Computed values

gas-phase ion-pair dissociation e⁻ + Si2HCl5 → SiCl3SiHCl⁺ (rearranged) + Cl⁻ + e⁻, parent molecule: pentachlorodisilane by B2GP-PLYP-D3(BJ)//ωB97X-D3(BJ) (remark: not checked against measurements) → thermodynamic threshold (T = 0 K) 8.57 eV
the gas-phase dissociative ionization e⁻ + SiMe2F2 → SiMe2F⁺ + F + 2 e⁻ by r2SCAN-D4//ωB97X-D3(BJ) (remark: not checked against measurements) → thermodynamic threshold (T = 0 K) 13.70 eV
gas-phase dissociative ionization e⁻ + [AlMe2(OiPr)]2 → AlMe2(OiPr)⁺ + AlMe2(OiPr) + 2 e⁻ by PBE0-D3(BJ)//ωB97X-D3(BJ) (remark: not checked against measurements) → thermodynamic threshold (T = 0 K) 11.36 eV
gas-phase EI fragmentation C2H6 + e⁻ → [C2H5]⁺ + H + 2e⁻, parent molecule: ethane by PBE0-D3(BJ)//ωB97X-D3(BJ) → thermodynamic threshold (T = 0 K) 12.29 eV